Calculated properties

Calculations on Ni2Ga2Sn in P-3m1 with HSE03 yield a DOS within ~0.2 eV of E<sub>F</sub> of 0.201 states/eV per atom.
Calculations on AlSc<sub>2</sub>N<sub>3</sub> in P-3m1 ((0001) in-plane biaxial strain of -1.5%, no out-of-plane cell relaxation) with MACE-MPA-0 (machine-learned potential) yield a strain energy per atom of 8.434 meV/atom and an average in-plane stress (σ<sub>xx</sub> + σ<sub>yy</sub>)/2 (tensile > 0) of -8.843 GPa.
With DFT-LDA, we obtain for Sc2IrCu in Fm-3m (+2.4% biaxial strain in the (110) plane) a volume per atom of 16 Å^3/atom.
With PBEsol+DMFT, we obtain for ZnV<sub>6</sub>Sb in Pm-3 a largest persistent d-electron local moment in the paramagnet of 0.459 μ_B, a largest instantaneous d-shell magnetic moment of 1.961 μ_B and a mass enhancement m*/m of 1.432.
Calculations on ZrHfO<sub>4</sub> in I-4m2 (biaxially strained by +1.5% in the (001) plane) with r2SCAN meta-GGA yield a lowest optical-branch frequency at the BZ center (negative for an imaginary mode) of 131.5 cm^-1, an isotropic average of the lattice thermal conductivity tensor at 300 K of 16.68 W/m-K, a phonon thermal conductivity κ<sub>ph</sub> in the plane normal to c at 300 K of 20.49 W/m-K, a phonon thermal conductivity along the c-axis at 300 K of 9.068 W/m-K and an average κ<sub>L</sub> at 300 K (isotopically pure) of 16.82 W/m-K.
Experimentally, unstrained CsNO3 (hexagonal, P31) has a refractive index of 1.55. With DFT (PBEsol), we obtain for CsNO3 in Pmmn (-1% biaxial strain in the (100) plane) a lowest optical-branch frequency at the BZ center (negative for an imaginary mode) of 21.45 cm^-1, a mean electronic dielectric constant ε<sub>∞</sub> of 2.552 and a long-wavelength index of refraction (isotropic average) of 1.597.
Calculations on AlB<sub>2</sub>P<sub>2</sub>As in I-4m2 (biaxially strained by -1% in the (001) plane) with r2SCAN meta-GGA yield a volume per atom of 15 Å^3/atom.
With HSE06 hybrid DFT, we obtain for V<sub>2</sub>MgO<sub>6</sub> in C2/m ((010) in-plane biaxial strain of -2.4%, no out-of-plane cell relaxation) a calculated band gap of 4.4 eV.
With r2SCAN meta-GGA, we obtain for CaAl<sub>2</sub>SiSn in P3m1 a ρ<sub>0λ</sub> along c of 133.2 10⁻¹⁶ Ω m².
With r2SCAN+D3(BJ), we obtain for AlGa<sub>2</sub>MgLa in I-4m2 a DOS within ~0.2 eV of E<sub>F</sub> of 0.447 states/eV per atom.
Calculations on ScCaGe<sub>2</sub> in Amm2 (lattice fixed to that of YScGe<sub>2</sub>) with r2SCAN meta-GGA yield a mean nearest-neighbour distance of 2.719 Å and an avg. NN distance at the Ca site (7 neighbors) of 2.975 Å.
Calculations on Ba2CdCu in R3m (on the lattice of Ba2AgCu) with HSE06 hybrid DFT yield a calculated band gap of 0.0 eV.
With HSE06 hybrid DFT, we obtain for Cs2CdSnBr6 in Fm-3m a volume per atom of 37 Å^3/atom.
Calculations on ST12 Ge (biaxially strained by +1.5% in the (001) plane) with r2SCAN meta-GGA yield a calculated band gap of 0.6 eV.
Calculations on AgScMg<sub>2</sub> in P4/mmm with SCAN yield a DOS within ~0.4 eV of E<sub>F</sub> of 0.644 states/eV per atom.
With HSE06+D3(BJ), we obtain for In3Ga3SSe5 in Cm (+0.5% biaxial strain in the (001) plane) a volume per atom of 26 Å^3/atom.